DFT results

[PBEsol] HfNiTi₂Si₄ (space group Pm): bulk resistivity at room temperature = 84.0 micro-ohm cm
[PBEsol] LuB₂C₂ (space group I4/mcm): bulk resistivity at room temperature = 14.9 micro-ohm cm
[PBEsol] V₂Pd (space group Fmmm): bulk resistivity at room temperature = 31.3 micro-ohm cm
[r2SCAN] AgCu₄Sn (space group F4̄3m): bulk resistivity at room temperature = 12.0 micro-ohm cm
[r2SCAN] CaCuAl (space group P6̄2m): bulk resistivity at room temperature = 15.9 micro-ohm cm
[PBEsol] Sr2PdGe (space group Amm2), on the lattice of Ba2PdGe: bulk resistivity at room temperature = 81.4 micro-ohm cm
[PBEsol] ZrPd3 (space group I4/mmm), on the lattice of TaPd3: bulk resistivity at room temperature = 9.5 micro-ohm cm
[PBEsol] SrNiCuZn (space group R3m): bulk resistivity at room temperature = 12.1 micro-ohm cm